Calculated properties

According to ωB97M-V//PBE0-D3(BJ), the gas-phase reaction Al(C2H5)2I → AlH(C2H5)I + C2H4 (remark: this method missed its lab check) has a ΔH_298K of reaction of 126.6 kJ/mol.
According to ωB97M-V//PBE0-D3(BJ), the gas-phase reaction NbI5 + NH3 → NbI4(NH2) + HI (remark: not checked against measurements) has a ΔH_298K for the reaction of 16.2 kJ/mol, a ΔG (298 K, 1 bar) of 14 kJ/mol, a ΔG (500 K, 1 bar) of 11 kJ/mol and a ΔG (700 K, 1 bar) of 8 kJ/mol.
According to PBE0-D3(BJ), the gas-phase reaction CH3C(O)CHCCH2 → CH3CO + CH2CCH (remark: not checked against measurements) has a ΔH_298K of reaction of 319.2 kJ/mol and a reaction entropy ΔS at T = 298 K and p = 1 bar of 184 J/(mol K).
At the r2SCAN-D4//PBE0-D3(BJ) level, the gas-phase reaction Ti(OiPr)4 → TiH(OiPr)3 + Me2CO (remark: not checked against measurements) shows a ΔH_298K for the reaction of 206.2 kJ/mol.
According to ωB97M-V//ωB97X-D3(BJ), the gas-phase protolysis MoOF4 + HN(CH3)2 → MoO(N(CH3)2)F3 + HF (remark: this method missed its lab check on transition metals' reaction enthalpies) has a 298 K reaction enthalpy of 8.5 kJ/mol, a reaction Gibbs free energy (T = 100 °C, p = 1 bar) of 13.1 kJ/mol, a reaction Gibbs free energy (T = 200 °C, p = 1 bar) of 14.8 kJ/mol, a reaction Gibbs free energy (T = 300 °C, p = 1 bar) of 16.5 kJ/mol and a reaction Gibbs free energy (T = 400 °C, p = 1 bar) of 18.1 kJ/mol.
According to PBE0-D3(BJ)//ωB97X-D3(BJ), the gas-phase ligand exchange RuCl2(CO)3 + AlH3 → RuHCl(CO)3 + AlH2Cl (remark: not checked against measurements) has a 298 K reaction enthalpy of -145.9 kJ/mol.
According to r2SCAN-D4//ωB97X-D3(BJ), the gas-phase abstraction reaction of InF$_3$ with SiH$_3$ to give InF$_2$ and SiH$_3$F has a 298 K reaction enthalpy of -197.4 kJ/mol.
At the ωB97M-V//PBE0-D3(BJ) level, the gas-phase reaction HfEt4 + H2O → HfEt3(OH) + C2H6 (remark: not checked against measurements) shows a ΔH_298K for the reaction of -198.6 kJ/mol, a ΔG (298 K, 1 bar) of -201 kJ/mol, a ΔG (500 K, 1 bar) of -204 kJ/mol and a ΔG (700 K, 1 bar) of -207 kJ/mol.
At the r2SCAN-D4//PBE0-D3(BJ) level, the gas-phase reaction SiH3(NEt2) + NH3 → SiH3(NH2) + HNEt2 (remark: not checked against measurements) shows a ΔH_298K for the reaction of -4.6 kJ/mol.
According to r2SCAN-D4//PBE0-D3(BJ), the gas-phase reaction Ti(N(CH3)2)4 → Ti(N(CH3)2)3 + N(CH3)2 (remark: not checked against measurements) has a ΔH_298K of reaction of 323.8 kJ/mol.
At the ωB97M-V//ωB97X-D3(BJ) level, the reaction of Al(CH$_3$)$_2$Cl with SiHCl$_3$ to form Al(SiCl$_3$)(CH$_3$)$_2$ and HCl in the gas phase (remark: not checked against measurements) shows a 298 K reaction enthalpy of 162.6 kJ/mol, a reaction Gibbs free energy (T = 100 °C, p = 1 bar) of 167.7 kJ/mol, a reaction Gibbs free energy (T = 200 °C, p = 1 bar) of 170.1 kJ/mol, a reaction Gibbs free energy (T = 300 °C, p = 1 bar) of 172.4 kJ/mol and a reaction Gibbs free energy (T = 400 °C, p = 1 bar) of 174.8 kJ/mol.
At the rev-vdW-DF2//PBE0-D3(BJ) level, the gas-phase reaction SiI3OCH(CH2N(CH3)2)(CH3) → CH3N(CH3)CH2CHCH2 + SiI3OH (remark: not checked against measurements) shows a ΔH_298K of reaction of 74.1 kJ/mol.